process SbH2I(g) + e⁻ → SbHI(g) + H⁺(g) + 2e⁻ by ωB97M-V//ωB97X-D3(BJ) (remark: not checked against measurements) => thermodynamic threshold (T = 0 K) 16.10 eV
adsorbed hydrogen atom on HfSi(210) with Si termination (unit cell with b < c < a) by rev-vdW-DF2 (remark: this method missed its lab check) => formation energy referenced to gas-phase H2 -0.23 eV
Sc + La system (two neutral atoms in free space), lowest electronic state found, head-on collision, vs. center-of-mass energy by scalar-relativistic MP2 (remark: not checked against measurements) => distance of closest approach r_0 at E = 3000 eV 0.4292 Å
bilayer of α-In2Se3-type Ga2S3 (fourfold side down) sliding from AbBcA BcCaB to AbBcA CaAbC stacking, stacking listed bottom to top, anions in uppercase by DFT-LDA (remark: not checked against measurements; the LDA lacks long-range dispersion) => interlayer binding energy (in AbBcA BcCaB stacking) 9.08 meV/Å²
gaseous HfCl4(thf), name: tetrachloro(tetrahydrofuran)hafnium by ωB97M-V without VV10//ωB97X-D3(BJ) => permanent electric dipole moment 7.12 D
aqueous cleavage of the Hf-O bond of Hf(OH)3-OAl(OH)2(H2O) (a cluster model of doped or mixed HfO2) by HF2⁻, microsolvated by 3 extra waters, 1 mol/L etchant, metal binds the entering ligand first by ωB97M-V/C-PCM//B3LYP-D4 (remark: this method missed its lab check; includes the metal's uptake of water; the metal may hold too few waters; forms with a further bridge, which can be much lower, were left out) => G_rel of the reactant complex (RC) at 25 °C, with the infinitely separated reactants set to zero -87.1 kJ/mol, first transition-state free energy referenced to the reactants at infinite separation (hafnium–fluorine bond formation, 25 °C) -56.8 kJ/mol, ΔG(INT1) at 25 °C relative to separated reactants (scissile bond intact, incoming non-water ligand coordinated to the metal) -143.7 kJ/mol, Gibbs energy at 25 °C of the second transition state, where the hafnium–fluorine bond forms, referenced to infinitely separated reactants -74.3 kJ/mol, Gibbs free energy of the second intermediate (bond intact, new non-water ligand on the metal) relative to the separated reactants at 25 °C -174.9 kJ/mol, ΔG(TS3, Hf–O cleavage) vs. separated reactants at 25 °C -102.5 kJ/mol
monoclinic Ga2O3, vacancy–vacancy complex (v(Ga)–v(O)), charge 0, spin 1/2, on the Ga site with 4 O at a mean 1.84 Å and the O site with 3 Ga at a mean 1.91 Å, about Cs symmetry, nucleus: O with 4 Ga at 1.89 to 2.14 Å, 2.71 Å from the atom with the most spin, mean of 2 alike by HSE => smallest-magnitude principal value of the ¹⁷O hyperfine tensor -1.02 MHz, ¹⁷O principal hyperfine coupling constant (middle by magnitude) -1.12 MHz, ¹⁷O principal hyperfine coupling constant (largest in magnitude) -13.7 MHz, core contribution to the ¹⁷O Fermi contact term 3.17 MHz
amorphous indium zinc oxide with an atomic In:Zn ratio of 1:5, O atom (bonded to 1 In and 3 Zn; 2.57 Å from the defect) at an O vacancy holding one H (charge +1; as H on metal; the missing O was bonded to 1 In and 3 Zn; nearest metals Zn at 1.9 Å, Zn at 2.0 Å, In at 2.4 Å, Zn at 2.8 Å and Zn at 3.1 Å) by r²SCAN (remark: such values missed their lab check; a learned potential made the glass; the sign means little, as η is near 1) => ¹⁷O quadrupole coupling constant (C_Q) -2.54 MHz, EFG asymmetry parameter η 1
Hf0.5Zr0.5O2/SiO2 on a (001)-oriented silicon substrate, mean line of the regular O atoms inside the amorphous Hf0.5Zr0.5O2 in a stack by PBEsol ΔSCF on HSE06 geometries (remark: one small model of the interface; includes this model's interface dipole) => depth of the O 1s core level below the Si valence band maximum, calibrated using one measured XPS peak 531.01 eV
Gd-substituted polar orthorhombic HfO2 with Gd on 6.25% of cation sites and 1.56% of the O sites vacant to compensate it, (111) epitaxial film, -2% biaxial strain, alloy modeled by one Hf30Gd2O63 SQS by r2SCAN+rVV10 => cell volume normalised by the number of cation sites 32.84 Å3, average anion off-centring along the polar direction, relative to the fluorite sites 0.283 Å, (σ_xx + σ_yy)/2 with z along the plane normal, tensile positive -8.2 GPa
monolayer WSSe (Se-W-S from bottom to top) on monolayer MoSe2 with AbA CbC stacking, sites labeled bottom to top, uppercase for anions and lowercase for cations, strained to the same lattice parameter by HSE06-D3(BJ) on r2SCAN+rVV10 geometries (remark: not checked against measurements; sensitive to the layer spacing, which this method didn't relax) => relative energy with respect to AbA BaB stacking 36.78 meV per unit cell
reaction CH* → C* + H* on N-terminated ε-TaN(10-11) by harmonic transition-state theory on r2SCAN+rVV10//rev-vdW-DF2 (remark: the same calculation in rev-vdW-DF2 missed its lab check on barriers) => log10(k_1/s⁻¹), forward step, T = 200 °C -7.5, log10(k_1/s⁻¹), forward step, T = 300 °C -3.9, log10(k_1/s⁻¹), forward step, T = 400 °C -1.3, log10 of the site-normalized backward rate constant in s⁻¹ at unit coverages, 300 °C 1.2
M-phase (P21/c) HfO2 (100) film with 6 layers of metal ions and vacuum on both sides, 2 added O (peroxo) per side per 27 Å² cell by r2SCAN on r2SCAN+rVV10 geometries (remark: not checked against measurements) => surface energy (mean of both faces, relative to the crystal and free O2 at 0 K) 2.31 J/m2, E_form from bulk monoclinic P21/c and free molecular O2 at 0 K 654.3 meV per cation, energy of the peroxide-bearing film minus that of the bare film and the O2 consumed, per added O 0.295 eV, magnitude of the vacuum-level step across the film 0.01 eV
(CH3)3CN adsorbed on W(110) by rev-vdW-DF2 => q_ads (Bader) -0.96 e, adsorption-induced work function change at a coverage of one adsorbate per 1.14 nm² -0.59 eV, wavenumber of the stiffest harmonic adsorbate mode 3010 cm-1
diamond cubic Si (Fd-3m), Al on Si's site next to Al on Si's site, charge -1, spin 1/2, about D3d symmetry, nucleus: Al with 3 Si at 2.40 to 2.41 Å and 1 Al at 2.64 Å, part of the defect and with the most spin, mean of 2 alike by PBEsol on HSE06 geometries (remark: the isotropic part lacks core polarization) => ²⁷Al isotropic hyperfine coupling constant 44.1 MHz, axial part b of the aluminum-27 hyperfine interaction (A∥ = A_iso + 2b) 27.0 MHz
K adatom on free-standing O-doped 1H-MoTe2 monolayer (one upper-face Te replaced by O) by r2SCAN+rVV10 (remark: not checked against measurements) => penetration barrier from above, relative to the landing site 5.33 eV, bottom-to-top penetration barrier (E_b) from the as-landed adsorbed state 4.65 eV
atomic Ni adsorbed on Al/Ni-terminated NiAl(110) precovered with 4.3 CN per nm², in-plane cell area 0.94 nm² by rev-vdW-DF2 (remark: the search may have missed a lower arrangement of the layer) => nearest-neighbour Ni_ads–Al_surf distance 2.37 Å, d_min(Ni_ads-Ni_surf) 2.76 Å
clean TiO2-terminated (001) surface of tetragonal SrTiO3, etch step HBr(g) → Br (on 1 Ti) + H (on 1 O) (HBr splitting its H-Br bond, starting over Ti and O), surface area of 1.21 nm² per cell by r2SCAN+rVV10 (remark: not checked against measurements) => ΔE_rxn (separated reactants → product) -1.93 eV
an extra Ir atom in organosilicate glass (SiCOH) with two methyl groups to three Si, charge +1, mean over cells by r²SCAN (remark: not checked against measurements; the glass is a bond-switching model; a saddle is unconfirmed; a lower path may be missing) => migration barrier over 10 Å from the lowest-energy site 3.21 eV
SnF4(001) slab, reaction Sn* + 4 F* + 3 CH3SH(g) → Sn vacancy + SnF(SCH3)3(g) + 3 HF(g) at a top Sn atom (originally bonded to 6 F), surface area of 1.65 nm² per cell by HSE06-D3(BJ)//r2SCAN+rVV10 (remark: r2SCAN+rVV10 missed its lab check on which materials etch) => overall reaction energy per removed atom 3.12 eV
the reaction CH3CH(CH2)OH* → CH3C(CH2)OH* + H* on Ru(0001) by optB88-vdW//rev-vdW-DF2 (remark: not checked against measurements) => ΔE_rxn (species adsorbed separately) -0.31 eV
one Cr atom on free-standing graphene with a six-atom hole (one ring) whose 6 rim atoms are replaced by N, where it lands, in a periodic sheet of 66 atoms by r2SCAN+rVV10 => Φ (atom side) 3.98 eV
a free-standing (11-20) film of 6 cation layers cut from α (corundum, R-3c) Al2O3, indexed on a 4.8 × 4.8 × 13.0 Å cell, with 1 NH3 taken up on each face per 36 Å² cell by r2SCAN on r2SCAN+rVV10 geometries (remark: not checked against measurements; sensitive to the arrangement of H) => magnitude of the vacuum-level step across the film 0.00 eV
the aqueous oxidation of the Si-Si bond of Si(SiH3)2(OH)-SiH3 (a cluster model of silicon) by H2SO5, 3 further explicit waters, etchant at 1 mol/L, its parts already together, multistep oxidation by LC-ωPBE-D3(BJ)/SMD//B3LYP-D4 (remark: this method missed its lab check) => Gibbs free energy barrier at 25 °C (largest rise from the reactants or any preceding minimum) 105.8 kJ/mol, log10 k (Eyring, per bond, k in s⁻¹, 25 °C, 1 M preassociated etchant) -5.7
Os on Ta(110) in pseudomorphic registry, 2 ML thick by r2SCAN+rVV10 => surface work function 5.04 eV, closest film–substrate contact to Ta, first film layer 2.67 Å, Bader atomic charge averaged over the first layer -0.40 e, absolute value of the Hirshfeld-projected spin moment per atom, top layer 0.00 μB, top-layer d-band center, ε_d − E_F -1.53 eV
amorphous Si2N2O with 1.7 NH2, 3.4 OH and 3.4 NH per nm², reaction PH2(tBu) → C4H10P* + H* (by P-H scission, with the H going to the surface's N or O, opening one of the surface's Si-N bonds; PH2(tBu) = (tert-butyl)phosphine), 1.18 nm² cell by ωB97M-V//r2SCAN+rVV10 (remark: r2SCAN+rVV10 missed its lab check on barriers; its edge-sharing tetrahedra may be unusually reactive; one patch of a glass that a learned potential made; the slab has a lower form) => ΔE‡ (from the adsorbed state) 1.96 eV, apparent barrier (transition state vs. separated reactants) 1.38 eV
hydrogenated amorphous silicon carbonitride (SiCN:H) with 39% H (modelled as Si36N22C28H54), reaction Si-H + H2 → Si-H + H2 of one molecule with one Si-H bond, at one 1.48 Å bond picked as typical, with the attacked Si bonded to 1 H, 1 N and 2 C, and the leaving H to 1 Si by r2SCAN on r2SCAN+rVV10 geometries (remark: not checked against measurements; the glass is a bond-switching model) => E(pre-reaction complex) − E(empty glass) − E(free molecule) -0.05 eV
zinc-blende GaAs, oxygen-for-arsenic substitution, optimal growth conditions for doping, O at -3.54 eV and As at -0.9 eV on a chemical-potential scale where the pure elements are 0 by r2SCAN with HSE06 band edges (remark: not checked against measurements) => formation energy in the +1 charge state with the Fermi level at the valence band maximum 1.67 eV, formation energy in the 0 charge state with the Fermi level at the valence band maximum 2.53 eV, formation energy in the -1 charge state with the Fermi level at the valence band maximum 3.46 eV, formation energy in the -2 charge state with the Fermi level at the valence band maximum 5.12 eV, formation energy in the -3 charge state with the Fermi level at the valence band maximum 6.79 eV, formation energy ΔE_f with the Fermi level at the center of the bandgap 2.34 eV
an adatom of Cl on free-standing monolayer 1T-ZrS2 by r2SCAN+rVV10 (remark: such values missed their lab check) => (+/-) CTL above the VBM 0.60 eV, (+/-) CTL below the CBM 0.94 eV, defect level ε(+1/-1) with respect to the vacuum level -6.20 eV
β-Si3N4(0001) slab capped with 6.0 NH2/nm² and 6.0 NH/nm², etch step (*N)2(*NH)SiF + HF(g) + H2O(g) → (*N)2SiF2···*NH2 + H2O(g) (HF adding across the Si-N back bond (to *NH), with H2O as the proton's relay; biaxially strained by +4%), simulation cell of 1.62 nm² by HSE06-D3(BJ)//r2SCAN+rVV10 with a ωB97M-V cluster correction (remark: r2SCAN+rVV10 missed its lab check on barriers; the saddle covers only part of the step) => intrinsic activation barrier (referenced to the adsorbed reactants) 1.31 eV, E(TS) − E(separated reactants) 0.19 eV, ΔE‡_rev (adsorbed products → TS) 0.71 eV, overall activation barrier including desorption (largest uphill energy difference from any state to a later one) 1.31 eV
amorphous InGaZnO_x (In/Ga/Zn molar ratio 1/3/2), O atom (bonded to 2 In and 1 Ga; 3.00 Å from the defect) at interstitial H (charge -1; as a hydroxyl; nearest metals Zn at 2.6 Å, Ga at 2.6 Å, Ga at 2.7 Å, In at 3.3 Å and In at 3.3 Å) by HSE06 on r2SCAN geometries (remark: such values missed their lab check; a learned potential made the glass; metals trap two of the electrons, and in HSE06 such forms are almost never as stable as charge +1) => ¹⁷O quadrupole coupling constant (C_Q) 5.42 MHz
the gas-phase reaction Zr(MeCp)2Me(OMe) + HF → Zr(MeCp)2F(OMe) + CH4 by r2SCAN-D4//PBE0-D3(BJ) (remark: not checked against measurements; the reactants first form a complex; the barrier from the reactants' complex may be much higher) => ΔH^‡ at 298 K for one step, referenced to isolated reactants -16.5 kJ/mol